1. reaction MoO(Cp)* → MoO* + (Cp)* on Mo(111): r2SCAN+rVV10//rev-vdW-DF2 (remark: the same calculation in rev-vdW-DF2 missed its lab check) barrier height from the adsorbed reactant to the transition state 0.56 eV
2. reaction Ru(C2H5)Cp(CO)2* → Ru(C2H4)Cp(CO)2* + H* on Ru(0001): rev-vdW-DF2 (remark: this method missed its lab check) barrier height from the adsorbed reactant to the transition state 0.70 eV, E_TS relative to the gas-phase reactant -2.11 eV